InGaAlBAsN3 in P1 by optB88-vdW (remark: doubtful: it includes the strain energy of another functional's geometry) -> enthalpy of mixing ΔH_mix from the I-4 end members InGaAlBAs4 and InGaAlBN4 217.7 meV atom⁻¹